Calculated properties

1. monoclinic Ca2ZnAl6 (C2/m): r²SCAN Fermi-level DOS projected onto Ca 3d orbitals (per eV per Ca atom) 0.37, Fermi-level DOS projected onto Zn 3d orbitals (per eV per Zn atom) 0.015, Fermi-level DOS projected onto Al 3p orbitals (per eV per Al atom) 0.26